Calculated properties

Formula & Space group & Case & Theory & Result \\
\hline
tetragonal F & I4/m & - & r²SCAN+D3(BJ) & frequency of the lowest Γ-point optical mode (negative values denote imaginary frequencies) -67.46 cm⁻¹ \\
La2Ga2AlAs5 & I-4m2 & - & DFT-r2SCAN & frequency of the lowest Γ-point optical mode (negative values denote imaginary frequencies) -36.04 cm⁻¹ \\
tetragonal Mo2Si & I4/mcm & - & DFT-HSE06 & frequency of the lowest Γ-point optical mode (negative values denote imaginary frequencies) 131.0 cm⁻¹ \\
orthorhombic ScIn2AlN4 & Amm2 & pressure: 4 GPa & DFT-PBEsol & frequency of the lowest Γ-point optical mode (negative values denote imaginary frequencies) 82.32 cm⁻¹; mean phonon thermal conductivity κph at a temperature of 300 K 52.41 W/m·K; mean κ_lat of the monoisotopic crystal at room temperature 52.74 W/m·K \\
tetragonal RuPt & P4/mmm & shear strain of +5.4% between the [100] and [001] directions & MACE-MPA-0 (machine-learned potential) & frequency of the lowest Γ-point optical mode (negative values denote imaginary frequencies) 113.0 cm⁻¹ \\
tetragonal MgZn4Se5 & I-4 & - & PET-OMAD-S (machine-learned potential) & frequency of the lowest Γ-point optical mode (negative values denote imaginary frequencies) 71.24 cm⁻¹ \\
monoclinic K2HfF4BrCl & Cm & - & DFT-r2SCAN & frequency of the lowest Γ-point optical mode (negative values denote imaginary frequencies) 34.10 cm⁻¹; average high-frequency dielectric constant 2.370; polarization-averaged long-wavelength refractive index 1.539 \\
orthorhombic In3GaO6 & Cmc2_1 & pressure: 12 GPa & DFT-r2SCAN & frequency of the lowest Γ-point optical mode (negative values denote imaginary frequencies) 79.31 cm⁻¹; average high-frequency dielectric constant 4.297; polarization-averaged long-wavelength refractive index 2.073 \\
orthorhombic Zn5S3SeTe & Imm2 & - & DFT-HSE06 & frequency of the lowest Γ-point optical mode (negative values denote imaginary frequencies) 50.42 cm⁻¹ \\
orthorhombic Pd3Cu2Ge & Cmmm & [010] axis strained by -3%, remaining dimensions unchanged & DFT-PBEsol & frequency of the lowest Γ-point optical mode (negative values denote imaginary frequencies) 101.4 cm⁻¹ \\
trigonal CaLaPd2As2 & P-3m1 & [11-20] axis strained by +3.6%, remaining dimensions unchanged & DFT-PBEsol & frequency of the lowest Γ-point optical mode (negative values denote imaginary frequencies) 62.07 cm⁻¹ \\
tetragonal CaPdAuAg & I-4m2 & - & DFT-PBEsol & frequency of the lowest Γ-point optical mode (negative values denote imaginary frequencies) 99.95 cm⁻¹; basal-plane ρe-ph at room temperature 6.584 μΩ-cm; phonon-limited resistivity along the c axis at room temperature 5.121 μΩ-cm; electron-phonon coupling strength λ 0.142; average distance an electron travels between collisions at room temperature 26.00 nm \\
tetragonal MoSi2 & P4/mmm & at the lattice parameters of FeSi2 & SevenNet-l3i5 (machine-learned potential) & frequency of the lowest Γ-point optical mode (negative values denote imaginary frequencies) 190.4 cm⁻¹ \\
OsPt4 & I4/m & - & DFT-HSE06 & frequency of the lowest Γ-point optical mode (negative values denote imaginary frequencies) 117.9 cm⁻¹ \\
tetragonal HfSc3Ta4Ga4 & I4mm & [100] axis strained by -4.5%, remaining dimensions unchanged & SevenNet-0 (machine-learned potential) & frequency of the lowest Γ-point optical mode (negative values denote imaginary frequencies) 25.21 cm⁻¹ \\
Zn5Se2Te3 & R3m & - & DFT-r2SCAN & frequency of the lowest Γ-point optical mode (negative values denote imaginary frequencies) 32.50 cm⁻¹; mean phonon thermal conductivity κph at a temperature of 300 K 8.987 W/m·K; κL perpendicular to c at room temperature 9.839 W/m·K; mean κ_lat of the monoisotopic crystal at room temperature 9.305 W/m·K \\